[SevenNet-0 (machine-learned potential)] tetragonal Fe3CoNi12 (P4/mmm): lowest zone-center optical phonon frequency (negative if imaginary) = 67.67 cm^-1
[PBEsol] trigonal InAlAs2 (P3m1), biaxial ε∥ = -1%, (11-20) plane: lowest zone-center optical phonon frequency (negative if imaginary) = 48.34 cm^-1
[MACE-MPA-0 (machine-learned potential)] monoclinic Ta5Rh (C2/m): lowest zone-center optical phonon frequency (negative if imaginary) = 96.58 cm^-1
[MACE-MPA-0 (machine-learned potential)] monoclinic Nb3SnGe5 (C2): lowest zone-center optical phonon frequency (negative if imaginary) = 104.3 cm^-1
[PET-OMat-S (machine-learned potential)] trigonal RhC6N6H3 (P-31m): lowest zone-center optical phonon frequency (negative if imaginary) = -724.0 cm^-1
[PBEsol] alpha-Mg2V2O7 (P21/c): lowest zone-center optical phonon frequency (negative if imaginary) = 112.2 cm^-1
[MACE-MPA-0+D3(BJ) (machine-learned potential)] CdBr2, sheet, -1% uniaxial strain in its plane, at right angles to a shortest lattice vector: lowest zone-center optical phonon frequency (negative if imaginary) = 63.36 cm^-1
[MACE-MPA-0 (machine-learned potential)] tetragonal Rb5AuO2Se (P4/mmm): lowest zone-center optical phonon frequency (negative if imaginary) = 36.71 cm^-1
[EAM (force field)] rhombohedral Ta2CoAl3 (R-3m) (remark: doubtful: it relaxed to a cell whose proportions differ from the given one's by over 8%): lowest zone-center optical phonon frequency (negative if imaginary) = -48.59 cm^-1
[r2SCAN] rutile NiF2: lowest zone-center optical phonon frequency (negative if imaginary) = 53.62 cm^-1
[HSE12s] orthorhombic Hf2ZrN (Cmmm): lowest zone-center optical phonon frequency (negative if imaginary) = 117.2 cm^-1
[MACE-MPA-0 (machine-learned potential)] HfIrFeB2 (I-4m2): lowest zone-center optical phonon frequency (negative if imaginary) = 98.52 cm^-1
[MACE-MPA-0 (machine-learned potential)] rhombohedral Ru5Co2Ni (R-3m): lowest zone-center optical phonon frequency (negative if imaginary) = 87.34 cm^-1
[PBEsol] hexagonal YRu (P63/mmc): lowest zone-center optical phonon frequency (negative if imaginary) = 85.00 cm^-1
[HSE06] tetragonal Ta2NbMo5 (I4/mmm): lowest zone-center optical phonon frequency (negative if imaginary) = 123.2 cm^-1
[PET-OMat-S (machine-learned potential)] rhombohedral CrMoO3 (R-3c): lowest zone-center optical phonon frequency (negative if imaginary) = -210.5 cm^-1